DFT results

Q: What does PET-OMAD-S (machine-learned potential) give for VTiTa₂C₄ [C2/m]?
A: The energy of formation is -0.73 eV per atom.

Task: estimate the SevenNet-0 (machine-learned potential) result for K2ReICl5 [I4mm].
Answer: energy of formation -1.26 eV per atom

Task: estimate the rev-vdW-DF2 result for SnPb₂GeS₄ [Pm].
Answer: energy of formation -0.55 eV per atom

Q: What does DFT-LDA give for Al5P4As [R3m]?
A: The energy of formation is -0.57 eV per atom.